Calculated properties

## reactant-side complex (gas-phase protolysis, Ta(CH3O)2Cl3 + CH3OH → Ta(CH3O)3Cl2 + HCl), singlet state
PBE0-D3(BJ)//ωB97X-D3(BJ) results
remark: not checked against measurements
298 K enthalpy referenced to the isolated reactants: -77.5 kJ/mol